First-principles data

sodium hafnate (space group C2/m) by hybrid DFT (HSE06) → total magnetic moment per atom 0.00 μB per atom
Cs2ZrTe3 (space group C2/m) by DFT (PBE) → atomic volume 51.7 Å3/atom
RhBC3N3 (space group Imma), no spin by DFT (r2SCAN) → density ρ 3.58 g/cm3, E_coh 6.05 eV per atom, electronic DOS g(EF) 0.064 per eV per atom
URh2Be2 (space group P4/nmm) by DFT (r2SCAN) → atomic volume 14.7 Å3/atom